Ga1 Ni2 Zn1 (Fm3̄m) by PBEsol => wavenumber of the lowest-lying optical phonon at the Brillouin zone centre (negative if imaginary) 168.6 cm⁻¹
MgTiPt6 (P4/mmm) by PBEsol => wavenumber of the lowest-lying optical phonon at the Brillouin zone centre (negative if imaginary) 90.87 cm⁻¹, ρ_ab (phonon-limited, 300 K) 16.33 micro-ohm cm, phonon-limited resistivity along the c axis at room temperature 19.95 micro-ohm cm, λ 0.287, electronic MFP λ_e (T = 300 K) 7.375 nm
Mn2 Sb2 Sr1 (P3̄m1) by PBEsol (remark: not the ground state) => wavenumber of the lowest-lying optical phonon at the Brillouin zone centre (negative if imaginary) 24.86 cm⁻¹
S (P3₂21), [11̄00], [112̄0] shear strain component = +3.6% by PET-OMat-S+D3(BJ) (machine-learned potential) => wavenumber of the lowest-lying optical phonon at the Brillouin zone centre (negative if imaginary) 41.59 cm⁻¹
Al1 Cs2 H5 (P4/mmm) by PET-OMAD-S (machine-learned potential) => wavenumber of the lowest-lying optical phonon at the Brillouin zone centre (negative if imaginary) 57.68 cm⁻¹
Y3Zn2Ga (P4/mmm) by PET-OMat-S (machine-learned potential) => wavenumber of the lowest-lying optical phonon at the Brillouin zone centre (negative if imaginary) 79.93 cm⁻¹
Cs3RbLi2P2 (Pm) by PBEsol => wavenumber of the lowest-lying optical phonon at the Brillouin zone centre (negative if imaginary) 38.40 cm⁻¹
ordered CuIn₀.₅Ga₀.₅O₂ (Pmma) by r2SCAN => wavenumber of the lowest-lying optical phonon at the Brillouin zone centre (negative if imaginary) 43.79 cm⁻¹, κ_l,avg (300 K) 14.16 W m⁻¹ K⁻¹, average κ_L at room temperature (isotopically pure) 14.28 W m⁻¹ K⁻¹